crystal  symmetry  system  functional  result
rhombohedral arsenic(III) selenide (As2Se3)  R-3m  +3.6% biaxial strain in the (0001) plane, other dimensions held  rev-vdW-DF2  strain energy 23.13 meV atom⁻¹; mean biaxial stress (tension positive) 4.182 GPa
tetragonal zircon bismuth orthovanadate  I41/amd  +2.25% biaxial strain in the (001) plane, other dimensions held  vdW-DF-cx  strain energy 10.00 meV atom⁻¹; mean biaxial stress (tension positive) 4.431 GPa
pyroxene-type BiGaO3  -  -2.4% uniaxial strain along [001]  PBEsol  strain energy 1.590 meV atom⁻¹; uniaxial stress (tension positive) -1.527 GPa
ZnTiO3  P-1  +1% biaxial strain in the (001) plane  PBEsol  strain energy 1.053 meV atom⁻¹; mean biaxial stress (tension positive) 1.195 GPa
cubic caesium cadmium chloride  -  +3% biaxial strain in the (001) plane  r2SCAN  strain energy 9.473 meV atom⁻¹; mean biaxial stress (tension positive) 1.804 GPa
cubic ordered Al0.75In0.25Se  Pm-3m  -0.8% uniaxial strain along [110]  PBEsol  strain energy 0.177 meV atom⁻¹; uniaxial stress (tension positive) -0.321 GPa
tetragonal CsZnTlF4  I4mm  +3% uniaxial strain along [001]  PBEsol  strain energy 1.018 meV atom⁻¹; uniaxial stress (tension positive) 0.885 GPa
orthorhombic Ag2HgSnS2Se2  Fmm2  +2.4% biaxial strain in the (001) plane  PBEsol  strain energy 3.777 meV atom⁻¹; mean biaxial stress (tension positive) 0.977 GPa
tetragonal BaAgSeF  P4/nmm  +3% uniaxial strain along [100]  PET-OMAD-S+D3(BJ) (machine-learned potential)  strain energy 4.038 meV atom⁻¹; uniaxial stress (tension positive) 2.096 GPa
hexagonal La2Ni3Ge  P-6m2  -0.5% biaxial strain in the (0001) plane  MACE-MPA-0 (machine-learned potential)  strain energy 0.420 meV atom⁻¹; mean biaxial stress (tension positive) -0.672 GPa
cubic LiTaIrAl  F-43m  +1.5% biaxial strain in the (001) plane  PET-MAD-S 1.6 (machine-learned potential)  strain energy 4.523 meV atom⁻¹; mean biaxial stress (tension positive) 3.365 GPa
2H-CuAlO2  P63/mmc  -3% uniaxial strain along [1-100]  LDA  strain energy 8.460 meV atom⁻¹; uniaxial stress (tension positive) -9.166 GPa
hexagonal ZnWN2  P63/mmc  -1.5% biaxial strain in the (10-10) plane  PBEsol  strain energy 8.983 meV atom⁻¹; mean biaxial stress (tension positive) -9.101 GPa
rhombohedral ordered GaTe0.5Se0.5  R3m  +3% biaxial strain in the (0001) plane  LDA  strain energy 13.12 meV atom⁻¹; mean biaxial stress (tension positive) 2.619 GPa
trigonal silicon carbide (SiC)  P3m1  -1.5% biaxial strain in the (11-20) plane  BEEF-vdW  strain energy 8.226 meV atom⁻¹; mean biaxial stress (tension positive) -8.489 GPa
tetragonal Ga3BP4  P-4m2  +1.5% biaxial strain in the (001) plane  OFR2  strain energy 4.297 meV atom⁻¹; mean biaxial stress (tension positive) 2.366 GPa
rhombohedral FrKI2  R-3m  +3% biaxial strain in the (0001) plane  PET-MAD-S 1.6 (machine-learned potential)  strain energy 3.133 meV atom⁻¹; mean biaxial stress (tension positive) 0.227 GPa
tetragonal ordered CaSe0.8Te0.2  I4/m  -3% biaxial strain in the (001) plane, other dimensions held  r2SCAN  strain energy 22.11 meV atom⁻¹; mean biaxial stress (tension positive) -4.692 GPa
rhombohedral ordered Mg0.4Cd0.6Se  R-3m  +3.6% shear strain between [1-100] and [11-20]  r2SCAN  strain energy 3.414 meV atom⁻¹; τ_shear 1.378 GPa
α-Ga2O3  R-3c  +3% uniaxial strain along [1-100]  r2SCAN  strain energy 7.583 meV atom⁻¹; uniaxial stress (tension positive) 8.204 GPa
tetragonal Mg2AgAlSe4  I-42m  +2.4% biaxial strain in the (001) plane, other dimensions held  BEEF-vdW  strain energy 8.934 meV atom⁻¹; mean biaxial stress (tension positive) 2.163 GPa
Ag4TeS7  P1  +1.2% biaxial strain in the (001) plane  r2SCAN  strain energy 1.255 meV atom⁻¹; mean biaxial stress (tension positive) 0.744 GPa
orthorhombic BeZnTe2  Pmn21  -2.4% uniaxial strain along [001]  r2SCAN  strain energy 2.689 meV atom⁻¹; uniaxial stress (tension positive) -1.377 GPa
15R-zinc(II) sulfide  R3m  +4.5% biaxial strain in the (0001) plane, other dimensions held  LDA  strain energy 43.59 meV atom⁻¹; mean biaxial stress (tension positive) 7.509 GPa
orthorhombic NbPd2  Immm  -2% biaxial strain in the (100) plane  PET-OMat-S (machine-learned potential)  strain energy 11.24 meV atom⁻¹; mean biaxial stress (tension positive) -5.592 GPa
rhombohedral ordered Sc0.5Al0.5N  R3m  +3% uniaxial strain along [0001]  PBEsol  strain energy 9.678 meV atom⁻¹; uniaxial stress (tension positive) 8.559 GPa
tetragonal Na2Bi2O2SSe  P4mm  -0.75% uniaxial strain along [001]  LDA  strain energy 0.231 meV atom⁻¹; uniaxial stress (tension positive) -0.518 GPa
Cu2HgSnTe4  I-42m  +0.75% biaxial strain in the (001) plane  PBEsol  strain energy 0.544 meV atom⁻¹; mean biaxial stress (tension positive) 0.397 GPa
Na2AgCl3  Immm  +1% biaxial strain in the (001) plane  r2SCAN  strain energy 0.697 meV atom⁻¹; mean biaxial stress (tension positive) 0.510 GPa
NaCl-type calcium selenide  -  +1.5% uniaxial strain along [111], other dimensions held  LDA  strain energy 1.577 meV atom⁻¹; uniaxial stress (tension positive) 1.421 GPa
trigonal Cd3ZnS3Te  P3m1  -3% biaxial strain in the (0001) plane  r2SCAN  strain energy 13.63 meV atom⁻¹; mean biaxial stress (tension positive) -2.833 GPa
InGaSSe2  Cc  -1.5% biaxial strain in the (010) plane, other dimensions held  PBEsol  strain energy 2.684 meV atom⁻¹; mean biaxial stress (tension positive) -1.174 GPa